Simulation summary

HSE06 + SOC predicts that P for Si in plane 3 (site 1, with 1 Ge and 3 Si as neighbours) at a contact of amorphous Ti0.62(Si,Ge)0.38 on Si0.5Ge0.5, sample 2 has an E_seg (bulk → site) of -0.89 eV and an electron Schottky barrier shift Δφ_Bn of -0.515 eV.

r2SCAN (VASP, relaxed) gives B for Si in plane 4 (site 1, with 4 Si as neighbours) at a contact of amorphous Ti0.50Si0.50 on Si, sample 1 an E_seg (bulk → site) of -0.8 eV, an electron Schottky barrier shift Δφ_Bn of 0.561 eV and a volume change on adding the dopant of -12.5 Å³.